We ran r2SCAN+rVV10 on LiTlAgBr3 [P21/m] and found that its hole eff. mass (5° from a) is 0.90 mₑ, its mh* along b is 2.2 mₑ and its m* of holes at 5° from the normal to (001) is 5.7 mₑ. We ran DFT-r2SCAN on monoclinic Na₂Cu₂PuSe₄ [No. 12] and found that its net magnetic moment μ is 0.00 μB/atom. When hexagonal BaRh₂ [No. 194] is calculated with DFT-r2SCAN, the net magnetic moment μ is 0.00 μB/atom. When monoclinic CdSeO₄·H₂O [No. 14] is calculated with DFT-r2SCAN, the mh* along b is 1.8 mₑ, the hole effective mass at 15° from the c axis is 4.7 mₑ and the effective hole mass along a direction tilted 15° from the normal to the b–c plane is 6.7 mₑ. We ran r2SCAN+rVV10 on C9H7I2Mo [P-1] and found that its occupied I 5p band centre relative to the VBM is -2.98 eV. We ran DFT-r2SCAN on CrNi4 [I4/m] and found that its maximum spin moment within an atomic sphere is 2.36 μB. We ran DFT-r2SCAN on Ta6Nb5Au [Immm] and found that its mean Bader effective charge QB of Ta is 0.05 e, its mean Bader effective charge QB of Nb is 0.26 e and its mean Bader effective charge QB of Au is -1.60 e. We ran DFT-r2SCAN on NdPd2Ge2 [I4/mmm] and found that its ħω_p is 5.45 eV, its RMS Fermi velocity is 6.84 ×10⁵ m/s, its product of resistivity and mean free path is 11.9 ×10⁻¹⁶ Ω m², its smallest intraband plasma frequency is 4.65 eV, its maximum plasma frequency is 6.76 eV and its resistivity–mean free path product along the best axis is 8.30 ×10⁻¹⁶ Ω m².